LC-ωPBE-D3(BJ)/SMD//B3LYP-D4 run on Si-O bond breaking by HF(aq) in SiO2 modeled as a SiF3-OSiH3 cluster, no further explicit solvent waters, etchant at 1 M, associative pathway (remark: this method missed its lab check) finished: Gibbs energy barrier at 25 °C (largest rise from the reactants or any minimum reached first) = 102.2 kJ/mol, log10 of the Eyring rate per bond in s⁻¹ (25 °C, 1 mol/L of etchant) = -5.1